Simulation summary

Compound; Case; Method; Remark; d(Hf_mol···C_inh), shortest [Å]; h(Hf) of the precursor above the uppermost heavy atom of the unperturbed layer [Å]; Bader charge of the adsorbate [e]
amorphous InGaZnO4 with 6.9 OH per nm²; "HfCl4 adsorbed on a full inhibitor layer of (dimethylamino)trimethylsilane (bound by SiMe3(NMe2) + H* → SiC3H9* + C2H7N; 3.4 per nm²), less one molecule per cell,, 1.16 nm² cell"; r²SCAN+rVV10; "it binds more strongly between the inhibitors; one patch of a glass that a learned potential made; the slab has a lower form"; 3.72; 1.5; 0.00